First-principles data

InAu3 (space group Fm-3m); LDA (remark: doubtful: it includes the strain energy of another functional's geometry); E<sub>form</sub>: -0.09 eV atom⁻¹
IrCoNi<sub>2</sub>Si<sub>4</sub> (space group Pm); PBE (remark: doubtful: it includes the strain energy of another functional's geometry); E<sub>form</sub>: -0.53 eV atom⁻¹
MgCd2Zn5Se8 (space group P3m1); PBEsol (remark: doubtful: it includes the strain energy of another functional's geometry); E<sub>form</sub>: -0.67 eV atom⁻¹
NiFe (space group P-6m2); PBE; E<sub>form</sub>: 0.00 eV atom⁻¹